When NH2 adsorbed on bare anatase TiO2(001) (coverage 0.78 per nm², intact) is calculated with r2SCAN+rVV10 (remark: the real surface's reconstruction is left out; the surface is metastable, as it has a lower form; a bond of the surface opens), the shortest N-Ti bond length between adsorbate and surface is 2.08 Å and the largest adsorption-induced change in N-H bond length is -0.011 Å.